DFT results

Formula; Space group; System; Method; Remark; Result
Ta3Mo3N4; P4mm; -; r2SCAN+rVV10; -; density of states within about 0.2 eV of the Fermi energy 0.308 states/eV per atom
TaNb2N3; Cm; (010) surface, 5.9 Å film; PET-OMAD-S (machine-learned potential); -; surface energy 2.87 J/m2
ScGa₂AlN₄; P-42m; substitutional Sn on the Al site, 1 in 4; DFT-r2SCAN; doubtful: it includes the strain energy of another functional's geometry; substitution energy 4.86 eV
CaBr₂ (calcium dibromide); -; sheet; DFT-r2SCAN; -; electron affinity 2.39 eV
InTe; P63/mmc; sheet, 1 layer; DFT (LDA); -; ionization potential 5.64 eV
MnSnGe; P4/nmm; -; DFT-PBE; not the ground state; volume per atom 18.8 Å³/atom
SrAu₂As₂; P4/nmm; (100) slab, 6.8 Å film; revPBE+D3(BJ); -; density of states within about 0.2 eV of the Fermi energy 0.350 states/eV per atom
GeSi₃; Pmm2; under +1% of biaxial strain in the (100) plane ({110} on the underlying cubic axes); DFT (LDA); -; calculated occupied-unoccupied gap 0.194 eV